First-principles data

When a (110)-oriented surface of tetragonal Ga3ZnCo4 in P4/mmm (10.0 Å film) is calculated with HISS, the theoretical band gap is 0.0 eV.
We ran DFT (LDA) on an Au dopant on an Ir site (Au_Ir) (site 1 of 2) in orthorhombic IrTa in Pmma (1 in 12) and found that its density of states within about 0.4 eV of the Fermi level is 0.756 states/eV per atom.